With PBE0-D3(BJ), we obtain for the gas-phase reaction ZnF2 → ZnF + F a Zn-L bond length in the reactant (L = leaving ligand, bound through F) of 1.718 Å, an overall Wiberg-Mayer bond order between the leaving ligand and the rest of the complex of 0.41, a relaxed force constant of the cleaved bond, before cleavage of 433 N/m, a Bader charge of the leaving ligand in the reactant of -0.69 e and a De (frozen fragment geometries) of 491 kJ mol⁻¹.